LAK on r2SCAN geometries gives a Zn atom (bonded to 4 O; 2.58 Å from the defect) at an O vacancy with one H 2.3 Å away (charge -1; as H on metal; the missing O was bonded to 3 In and 1 Ga; the metals nearest to the vacant site are In at 1.9 Å, In at 1.9 Å, Ga at 2.1 Å, In at 2.6 Å and Ga at 3.6 Å) in amorphous InGaZnO4 (remark: such values missed their lab check; a learned potential made the glass; it may ionize in a larger cell; metals trap two of the electrons, and in HSE06 such forms are almost never as stable as charge +1) a quadrupole coupling C_Q of ⁶⁷Zn of 31.1 MHz.
r2SCAN with semicore states gives an O atom (bonded to 3 In and 1 Zn at 2.05 to 2.37 Å) in amorphous oxide with a metal composition of In:Ga:Zn = 5:1:6 (defect-free, quenched sample 5) (remark: such values missed their lab check; a learned potential made the glass) a quadrupole coupling C_Q of ¹⁷O of 2.18 MHz.
r2SCAN+rVV10 predicts that a C atom (in a molecule with no bond to the surface; bonded to 3 H and C) of intact adsorbed HNEtMe on (101)-oriented α-cristobalite SiO₂ with a single-silanol surface concentration of 4.9 × 10¹⁴ cm⁻² (coverage 0.61 per nm²) (remark: at best metastable, as a reacted form is lower) has a bond length C-H of 1.09 Å, a bond length C-C of 1.51 Å and a height above the adsorbate-free surface's top heavy atom of 1.2 Å.
PBEsol on HSE06 geometries gives the complex formed by tellurium on a lattice site and tellurium on a lattice site (TeSi–TeSi) in Si (charge +1, spin 1/2, about C3v symmetry, nucleus: Si with 4 Si at 2.35 to 2.36 Å, 4.49 Å from the atom with the most spin, mean of 3 alike) (remark: probably depends on the cell's size; the isotropic part lacks core polarization) an isotropic ²⁹Si hyperfine coupling a of -21.0 MHz and an axial ²⁹Si hyperfine coupling b (A∥ = a + 2b) of -0.16 MHz.
rev-vdW-DF2//r2SCAN+rVV10 gives the etch step (*Ge)2(*GeI)GeI + H2O(g) → (*Ge)2(*GeI)Ge(OH) + HI(g) (H2O replacing I) on Ge(100)-(2×1), with one I on each dimer atom (1.28 nm² cell) (remark: r2SCAN+rVV10 missed its lab check on barriers) an activation barrier (from the adsorbed state) of 1.01 eV, a transition-state energy (relative to the separated reactants) of 0.75 eV, a reverse barrier (from the adsorbed products) of 0.33 eV and an overall barrier (largest rise from any state to a later one, desorption included) of 1.03 eV.
r2SCAN+rVV10//rev-vdW-DF2 gives the reaction Si2Cl6* → 2 SiCl3* on Si-terminated CoSi2(111) precovered with 1.3 iPr-amd per nm² (1.49 nm² cell, iPr-amd: N,N'-diisopropylacetamidinate) (remark: the same calculation in rev-vdW-DF2 missed its lab check on clean surfaces' barriers; only an estimate, as no saddle converged; the clean surface's cell may differ in width; the clean surface's value is doubtful; it binds differently on the clean surface) an energy of the transition state less that on the clean surface, both relative to the gas of 0.37 eV.
ωB97M-V//ωB97X-D3(BJ) gives the abstraction reaction Ta(CH₃)₃Cl₂ + NH₂ → Ta(CH₂)(CH₃)₂Cl₂ + NH₃ in the gas phase (remark: this method missed its lab check on activation energies) an activation enthalpy at 298 K (from separated reactants, doublet path) of 16.8 kJ/mol.
rev-vdW-DF2 predicts that the reaction Ti(N(CH3)2)2Cl2* → Ti(CH3NCH2)(N(CH3)2)Cl2* + H* on Si-terminated C49-TiSi2(021) (axes a < c < b) (remark: this method puts whole depositions too far uphill) has a reaction energy (each species adsorbed separately) of -0.24 eV.
LAK + Landauer transport predicts that F at the Σ13 (510)[001] symmetric tilt grain boundary in bcc W (interstitial, 3.91 solute atoms per nm²) (remark: the same calculation in r2SCAN missed its lab check on pure metals' clean boundaries; may not be converged) has a specific resistance added to the clean boundary's of 1.54 fΩ m², a specific resistance of 2.39 fΩ m², a mean electron reflection probability of 65.0 % and a Landauer conductance per area of 0.2716 ×10¹⁵ S/m².
HSE06 on r2SCAN geometries gives a Ga atom (bonded to 5 O; to 4 O without the defect; 3.51 Å from the defect) at an O vacancy (charge +2; the missing O was bonded to 3 Ga; nearest metals Ga at 1.9 Å, Ga at 2.4 Å, Ga at 2.7 Å, Ga at 3.0 Å and Ga at 3.2 Å) in Ga₂O₃ in the amorphous state (remark: such values missed their lab check; a learned potential made the glass) a quadrupole coupling C_Q of ⁷¹Ga of -19.9 MHz.
HSE06 on r2SCAN geometries predicts that an O atom (bonded to 3 Ga and 1 Zn; to 3 Ga without the defect; 2.70 Å from the defect) at an O vacancy holding one H (charge -1; as H on metal; the missing O was bonded to 2 Ga and 1 Zn; nearest metals Ga at 1.4 Å, Ga at 1.8 Å, Zn at 2.8 Å, Ga at 3.2 Å and Ga at 3.3 Å) in amorphous Ga-Zn oxide (Ga:Zn = 5:1) (remark: such values missed their lab check; a learned potential made the glass; metals trap two of the electrons) has a quadrupole coupling C_Q of ¹⁷O of -2.26 MHz.
rev-vdW-DF2 gives *CH₃CH₂I → *CH₃CHI + *H on Ru(0001) predosed with fluorine to 11.8 atoms nm⁻² (1.02 nm² cell) (remark: the barrier may be far too high, as the path may not begin at the reactant's lowest pose) a C-H distance in the transition state (breaking bond) of 1.66 Å, a magnitude of the transition state's imaginary frequency (rigid slab) of 652 cm-1, a net Bader charge on the adsorbate in the transition state of 0.41 e and a zero-point correction to the forward barrier of -0.16 eV.